trigonal HgZn₃STe₃ (P3m1) / DFT-PBEsol / single-crystal elastic constant C44: 17.21 GPa / Hill-averaged Poisson ratio: 0.329 / v_L (polycrystal): 3.511 km s⁻¹ / isotropic aggregate V_S: 1.773 km s⁻¹ / elastic-constant Debye temperature T_D: 196.8 K
tetragonal HfZrRu₂Sb₂ (P4̄m2), -1.2% [110] uniaxial strain / DFT-PBEsol / theoretical band gap: 0.00 eV
orthorhombic CoCuPd₈ (Cmmm), at a pressure of 6 GPa / DFT (LDA) / theoretical band gap: 0.00 eV
trigonal AlHfNbO₆ (P3̄1c) / SevenNet-0 (machine-learned potential) / bulk modulus B: 182 GPa
Ti4AuCu (P4/mmm), on the lattice of Ti4NiCu / DFT-r2SCAN / electronic DOS in a window of about ±0.2 eV centered on the Fermi energy: 0.515 states/eV per atom / Drude ħω_p (rms average over x, y and z): 3.132 eV / basal-plane Drude plasma energy ħω_p: 3.500 eV / Drude ħω_p (c-axis component): 2.220 eV / direction-averaged ρλ: 18.18 10⁻¹⁶ Ω m² / ab-plane ρ × λ: 14.87 10⁻¹⁶ Ω m²
tetragonal TiW₂Pt₂Al₃ (P4mm) / MACE-MPA-0 (machine-learned potential) / Hill-averaged shear modulus G_H: 33.49 GPa / E_Hill: 94.80 GPa / single-crystal elastic constant C11: 183.1 GPa / single-crystal elastic constant C12: 178.9 GPa / single-crystal elastic constant C13: 168.1 GPa / single-crystal elastic constant C33: 338.6 GPa
rhombohedral Mg₃HgSe₄ (R3̄m) / DFT-r2SCAN (remark: doubtful) / static k value: 30.2
SbTeS (P-1) / PET-OMAD-S+D3(BJ) (machine-learned potential) / highest zone-center phonon frequency of the computed cell: 312.0 cm-1
cubic MgYAu₂ (Fm3̄m) / PET-MAD-S 1.6 (machine-learned potential) / heat of formation: -0.80 eV/atom
trigonal SrCa₂P₂ (P3̄m1) / MS2 / hole eff. mass (directional harmonic avg.): 0.746 mₑ
tetragonal FePdPt₂ (P4/mmm) / DFT-r2SCAN (remark: doubtful) / mean Fermi speed: 3.940 10⁵ m/s / spin polarization around the Fermi energy: -44.53 %
monoclinic Ga₂Se₃, (010) in-plane biaxial strain of +4.5%, no out-of-plane cell relaxation / PBEsol+D3 / strain energy: 27.53 meV atom⁻¹ / direction-averaged in-plane stress σ_ip (positive for tension): 3.640 GPa